Simulation summary

| Compound | Space group | Theory | Remark | Enthalpy of formation [eV atom⁻¹] |
|---|---|---|---|---|
| Fe6 Si1 Zn1 | P2/m | TPSS | doubtful: it includes the strain energy of another functional's geometry | -0.04 |
| ordered Ba0.5Ca0.5NbO3 | Imm2 | RPBE | doubtful: it includes the strain energy of another functional's geometry | -2.71 |
| Ag1 In1 O1 | Cmme | PW91 | - | -0.37 |
| As4 Ta1 W1 | Cmmm | PET-OMAD-S (machine-learned potential) | - | -0.03 |